Calculated properties

Rb2AuH5 (space group No. 107) was studied in PBEsol+D3, where its V/N equals 18.5 Å3/atom. Within GFN1-xTB (tight binding), Pb5Se4Te (space group No. 166) (6 GPa) is found to have a V/N of 25.3 Å3/atom.